{"compound": "HgAu2GeTe4", "space_group": "I-42m, tetragonal", "method": "r2SCAN+SOC", "electronic density of states near the Fermi level (within about 0.2 eV) [states/eV per atom]": 0.099}
{"compound": "VSn2S3Se3", "space_group": "R3", "system": "+2.4% biaxial strain in the (0001) plane", "method": "LDA", "electronic density of states near the Fermi level (within about 0.2 eV) [states/eV per atom]": 0.305}
{"compound": "CaNi2LiZn2", "space_group": "P-3m1", "method": "HSE03", "electronic density of states near the Fermi level (within about 0.2 eV) [states/eV per atom]": 0.390}
{"compound": "TaNi2Ga", "space_group": "Fm-3m", "method": "HSEsol", "electronic density of states near the Fermi level (within about 0.2 eV) [states/eV per atom]": 0.333, "average v_F [10⁵ m/s]": 5.357}
{"compound": "IrRu3", "space_group": "Pmm2, orthorhombic", "method": "BLYP", "electronic density of states near the Fermi level (within about 0.2 eV) [states/eV per atom]": 0.938, "average v_F [10⁵ m/s]": 5.241}
{"compound": "Ga3AsN2", "space_group": "I-4m2, tetragonal", "method": "optB88-vdW", "electronic density of states near the Fermi level (within about 0.2 eV) [states/eV per atom]": 0.108}
{"compound": "Mo2CrMn3", "space_group": "R-3m", "system": "+1% biaxial strain in the (0001) plane", "method": "r2SCAN+rVV10", "electronic density of states near the Fermi level (within about 0.2 eV) [states/eV per atom]": 1.346, "strain energy per atom [meV atom⁻¹]": 3.382, "average in-plane normal stress (+ tensile, − compressive) [GPa]": 4.370}
{"compound": "Nb4TiTaSi4", "space_group": "P4/m, tetragonal", "system": "+1% biaxial strain in the (001) plane", "method": "TPSS", "electronic density of states near the Fermi level (within about 0.2 eV) [states/eV per atom]": 0.562}
{"compound": "AlNi4ZnP", "space_group": "P4/mmm, tetragonal", "method": "HSE06", "electronic density of states near the Fermi level (within about 0.2 eV) [states/eV per atom]": 0.481}
{"compound": "AgRuY2C", "space_group": "P4/mmm, tetragonal", "method": "MS-PBEl", "electronic density of states near the Fermi level (within about 0.2 eV) [states/eV per atom]": 0.459}
{"compound": "hexagonal Pd2Ge", "space_group": "P-62m, hexagonal", "system": "+1% biaxial strain in the (0001) plane", "method": "SOGGA11", "electronic density of states near the Fermi level (within about 0.2 eV) [states/eV per atom]": 0.259, "strain energy per atom [meV atom⁻¹]": 1.081, "average in-plane normal stress (+ tensile, − compressive) [GPa]": 1.309}
{"compound": "CrK2O2", "space_group": "P-3m1, trigonal", "method": "r²SCAN", "electronic density of states near the Fermi level (within about 0.2 eV) [states/eV per atom]": 0.155, "spin polarisation near the Fermi level [%]": 0.87, "maximum local spin moment [μB]": 2.679}
{"compound": "Nb3VC2P2", "space_group": "P3m1, trigonal", "method": "LDA", "electronic density of states near the Fermi level (within about 0.2 eV) [states/eV per atom]": 0.395}
{"compound": "CrRu2Ga", "space_group": "Fm-3m", "method": "PBEsol", "electronic density of states near the Fermi level (within about 0.2 eV) [states/eV per atom]": 0.867, "average v_F [10⁵ m/s]": 1.870, "spin polarisation near the Fermi level [%]": 85.90, "maximum local spin moment [μB]": 1.363}
{"compound": "VTi3Zr2O2", "space_group": "Imm2, orthorhombic", "system": "-3.6% uniaxial strain along [010]", "method": "PBEsol+U", "electronic density of states near the Fermi level (within about 0.2 eV) [states/eV per atom]": 0.602}
{"compound": "Zn3La", "space_group": "Pmmn, orthorhombic", "method": "SOGGA", "electronic density of states near the Fermi level (within about 0.2 eV) [states/eV per atom]": 0.688}
{"compound": "V6N2O", "space_group": "P-31m, trigonal", "method": "rMS-RPBEl", "electronic density of states near the Fermi level (within about 0.2 eV) [states/eV per atom]": 0.734}
{"compound": "AgCu3Nb6", "space_group": "Amm2, orthorhombic", "system": "-2.25% biaxial strain in the (010) plane", "method": "rev-vdW-DF2", "electronic density of states near the Fermi level (within about 0.2 eV) [states/eV per atom]": 0.591}
{"compound": "Ge3Sn6C", "space_group": "R3m", "system": "at 1.5 GPa", "method": "HSE06", "electronic density of states near the Fermi level (within about 0.2 eV) [states/eV per atom]": 0.104}
{"compound": "PtSrP2", "space_group": "P2/m, monoclinic", "method": "OFR2", "electronic density of states near the Fermi level (within about 0.2 eV) [states/eV per atom]": 0.092}
{"compound": "Ba2NiLi", "space_group": "R3m", "method": "r²SCAN", "electronic density of states near the Fermi level (within about 0.2 eV) [states/eV per atom]": 0.994, "average v_F [10⁵ m/s]": 2.657}
{"compound": "NiPtIrTa", "space_group": "I-4m2, tetragonal", "method": "HSE06", "electronic density of states near the Fermi level (within about 0.2 eV) [states/eV per atom]": 0.430, "average v_F [10⁵ m/s]": 5.225}
{"compound": "HfAu4", "space_group": "I4/m", "method": "LDA (VWN)", "electronic density of states near the Fermi level (within about 0.2 eV) [states/eV per atom]": 0.274}
{"compound": "AlRuBiLaO6", "space_group": "R3, rhombohedral", "system": "at 12 GPa", "method": "WC", "electronic density of states near the Fermi level (within about 0.2 eV) [states/eV per atom]": 0.450, "spin polarisation near the Fermi level [%]": -69.55, "maximum local spin moment [μB]": 0.574}
{"compound": "TaSnTiSe6", "space_group": "P3m1, trigonal", "system": "+2% biaxial strain in the (10-10) plane", "method": "rev-vdW-DF2", "electronic density of states near the Fermi level (within about 0.2 eV) [states/eV per atom]": 0.373}
{"compound": "Sn2AsSe", "space_group": "R-3m", "system": "on the lattice of Sn2AsTe", "method": "LDA", "electronic density of states near the Fermi level (within about 0.2 eV) [states/eV per atom]": 0.632, "average v_F [10⁵ m/s]": 6.246}
{"compound": "SnLa3", "space_group": "Pm-3m, cubic", "method": "PBEsol", "electronic density of states near the Fermi level (within about 0.2 eV) [states/eV per atom]": 1.299, "direction-averaged Drude plasma frequency [eV]": 4.246, "product of resistivity and electron mean free path, averaged over directions [10⁻¹⁶ Ω m²]": 11.17}
{"compound": "SrPtGe3", "space_group": "I4mm", "system": "+1.2% uniaxial strain along [001]", "method": "PBEsol", "electronic density of states near the Fermi level (within about 0.2 eV) [states/eV per atom]": 0.323, "strain energy per atom [meV atom⁻¹]": 0.757, "tension-positive uniaxial stress [GPa]": 0.969}
{"compound": "Ga2Hf6C", "space_group": "P4/mmm, tetragonal", "method": "LDA", "electronic density of states near the Fermi level (within about 0.2 eV) [states/eV per atom]": 0.774}
{"compound": "AlInZr2", "space_group": "I-4m2, tetragonal", "method": "HISS+SOC", "electronic density of states near the Fermi level (within about 0.2 eV) [states/eV per atom]": 0.292, "average v_F [10⁵ m/s]": 4.264}
{"compound": "V2Ta3CN4", "space_group": "P3m1, trigonal", "method": "PBEsol", "electronic density of states near the Fermi level (within about 0.2 eV) [states/eV per atom]": 0.354, "Hill shear modulus [GPa]": 231.4, "Young's modulus (Voigt–Reuss–Hill average) [GPa]": 565.6, "second-order elastic constant C11 [GPa]": 621.4, "second-order elastic constant C12 [GPa]": 200.7, "second-order elastic constant C13 [GPa]": 142.8}
{"compound": "1T-TiS2", "system": "+3.38% shear strain between [11-20] and [1-100]", "method": "rVV10", "electronic density of states near the Fermi level (within about 0.2 eV) [states/eV per atom]": 0.153, "average v_F [10⁵ m/s]": 2.510, "strain energy per atom [meV atom⁻¹]": 3.669, "τ_shear [GPa]": 1.798}